Relaxed structures from a DFT study of gaseous SbCl3(NHMe2); name: trichloro(dimethylamine)antimony

They can include metastable forms and fragments. An ion may have rearranged or come apart. Learned potentials proposed many of the starting structures.

The neutral form of SbCl3(NHMe2) (2 C, 3 Cl, 7 H, 1 N and 1 Sb atoms, singlet), relaxed in ωB97X-D3(BJ):
14
pbc="F F F"
Sb -1.04 -0.55 1.697
Cl 0.293 -2.468 1.528
Cl -2.667 -1.175 0.134
Cl -2.286 -1.455 3.509
C -0.427 1.11 -1.143
N 0.219 -0.019 -0.473
C 1.622 0.243 -0.15
H 0.126 1.438 -2.041
H -1.45 0.831 -1.43
H -0.48 1.96 -0.443
H 0.136 -0.861 -1.034
H 1.673 1.051 0.598
H 2.075 -0.66 0.282
H 2.206 0.555 -1.034

The cation of SbCl3(NHMe2) (2 C, 3 Cl, 7 H, 1 N and 1 Sb atoms, charge +1, doublet), relaxed in ωB97X-D3(BJ):
14
pbc="F F F"
Sb -1.133 -0.449 -3.187
Cl 0.852 0.56 -2.496
Cl -0.868 -2.316 -1.819
Cl -2.45 0.685 -1.617
C 0.085 1.394 0.985
N -0.065 0.018 0.62
C 0.848 -1.018 0.998
H 1.153 1.65 1.052
H -0.446 2.029 0.264
H -0.367 1.534 1.989
H -0.862 -0.23 0.025
H 1.507 -1.215 0.128
H 0.292 -1.945 1.204
H 1.457 -0.698 1.854

The anion of SbCl3(NHMe2) (2 C, 3 Cl, 7 H, 1 N and 1 Sb atoms, charge -1, doublet), relaxed in ωB97X-D3(BJ):
14
pbc="F F F"
Sb -1.534 -0.87 1.238
Cl 0.645 -0.961 2.594
Cl -3.106 -0.037 -0.8
Cl -3.136 -1.528 3.047
C 0.544 1.451 -0.116
N 0.06 0.148 -0.542
C 1.103 -0.765 -0.979
H 1.138 1.964 -0.9
H -0.316 2.085 0.148
H 1.169 1.325 0.783
H -0.688 0.238 -1.224
H 1.762 -0.99 -0.126
H 0.645 -1.708 -1.315
H 1.715 -0.352 -1.808

The neutral form of SbCl2(NHMe2) (2 C, 2 Cl, 7 H, 1 N and 1 Sb atoms, doublet), relaxed in ωB97X-D3(BJ):
13
pbc="F F F"
Sb -1.992 -0.338 -0.986
Cl -1.088 1.767 -1.944
Cl -2.252 -2.172 0.758
C 1.14 -0.398 -0.754
N -0.053 -0.32 0.111
C 0.022 0.777 1.097
H 1.05 -1.271 -1.416
H 1.197 0.513 -1.363
H 2.047 -0.497 -0.137
H -0.176 -1.2 0.617
H -0.846 0.709 1.768
H 0.002 1.735 0.562
H 0.949 0.694 1.686

The cation of SbCl2(NHMe2) (2 C, 2 Cl, 7 H, 1 N and 1 Sb atoms, charge +1, singlet), relaxed in ωB97X-D3(BJ):
13
pbc="F F F"
Sb 0.13 0.981 -1.851
Cl -1.345 -0.449 -2.86
Cl 2.062 -0.101 -2.431
C 1.117 0.195 0.938
N 0.021 -0.187 0.005
C -1.327 -0.064 0.628
H 1.061 -0.42 1.847
H 2.087 0.04 0.448
H 1 1.253 1.213
H 0.16 -1.156 -0.289
H -1.501 0.988 0.896
H -1.372 -0.678 1.538
H -2.092 -0.402 -0.082

The anion of SbCl2(NHMe2) (2 C, 2 Cl, 7 H, 1 N and 1 Sb atoms, charge -1, singlet), relaxed in ωB97X-D3(BJ):
13
pbc="F F F"
Sb -2.038 -0.267 -0.989
Cl -1.038 1.926 -1.976
Cl -1.991 -2.531 0.654
C 1.088 -0.446 -0.714
N -0.092 -0.272 0.14
C 0.044 0.839 1.089
H 0.955 -1.359 -1.31
H 1.16 0.414 -1.395
H 2.008 -0.523 -0.105
H -0.298 -1.143 0.642
H -0.823 0.831 1.762
H 0.048 1.784 0.527
H 0.978 0.746 1.674
